Simulation summary

VLiK₂As₂ (Ibam) was studied in r2SCAN+SOC, where its magnetocrystalline anisotropy energy per unit volume equals 0.10 MJ/m³, its magnetocrystalline anisotropy energy equals 0.096 meV per magnetic atom and its spin magnetisation equals 0.16 T.

CuRbBr₃ (I4/mmm) was studied in r2SCAN+U+rVV10, where its mean Rb Bader volume equals 27.9 Å^3, its mean Cu Bader volume equals 12.2 Å^3 and its mean Br Bader volume equals 33.3 Å^3.

Within r²SCAN, AlGaGe (Pnma) is found to have a distance between the nearest aluminum and germanium atoms of 2.57 angstrom and a distance between the nearest gallium and germanium atoms of 2.64 angstrom.

Within r2SCAN+rVV10, BiY₅Se₄ (C2/m) is found to have a single-crystal elastic constant C44 of 33.1 GPa, a single-crystal elastic constant C55 of 52.2 GPa, a single-crystal elastic constant C66 of 74.5 GPa, a single-crystal elastic constant C15 of -11.6 GPa, a single-crystal elastic constant C25 of -24.3 GPa and a single-crystal elastic constant C35 of 33.8 GPa.